Simulation summary

crystal; system; theory; remark; mean formation energy per adsorbate (11.8 per nm², against H2O(g), CH4(g) and H2(g)) [eV]
an adlayer of HCOO on Ni(111); 0.85 nm² cell; optB88-vdW//rev-vdW-DF2; "not checked against measurements; the surface itself rearranges; at best metastable in rev-vdW-DF2; a forced packing, past saturation"; 2.10